First-principles data

crystal	space group	theory	result
monoclinic CaGaO5Te	C2/c, #15	r2SCAN	colour CIELAB (L*) 39; colour CIELAB (a*) 0.00; colour CIELAB (b*) -9; colour CIELAB (C*) 9
tetragonal LaTiZr	P4/nmm, #129	r2SCAN	electrons per atom (filled shells, Ti 3d) 2.9; band centre from the Fermi level (filled shells, Ti 3d) -1.14 eV
orthorhombic BiCoSe	Pmn21, #31	r2SCAN	electrons per atom (filled shells, Se 4p) 4.5; band centre from the Fermi level (filled shells, Se 4p) -4.09 eV
tetragonal PbU	I41/amd, #141	r2SCAN	mean Bader basin volume (U) 26.1 Å³; mean Bader basin volume (Pb) 32.6 Å³